Calculations on Al5P2As3 (space group I-4m2) (6 GPa) with HSE06 yield a computed smallest direct gap of 2.139 eV.
Calculations on BaCd2AgZn (space group I4mm) with AM05 yield a formation energy of -0.20 eV/atom.
With HSE06, we obtain for BaMg4Pb2Si (space group P4/mmm) an elastic constant C33 of 65.72 GPa, an elastic constant C44 of 28.35 GPa, a Poisson's ratio (Hill average) of 0.242, a longitudinal speed of sound in a polycrystal of 3.860 km/s, a transverse speed of sound in a polycrystal of 2.253 km/s and an elastic Debye temperature of 247.8 K.
With r2SCAN, we obtain for InAl (space group P21/m) (constrained to the InSn lattice) a computed band gap of 0.00 eV.
Calculations on TaNbMo2 (space group Fm-3m) with HSE06 yield a computed band gap of 0.00 eV.
With SevenNet-0 (machine-learned potential), we obtain for YScGa2O4Se2 (space group I4mm) a volume of 16.6 Å³/atom.
With r2SCAN+D3(BJ), we obtain for TiBrCl2 (space group P1) a formation energy of -1.85 eV/atom.
Calculations on Ta2CrMn2Re (space group C2/m) with AM05 yield a magnetic moment of 0.45 μB/atom.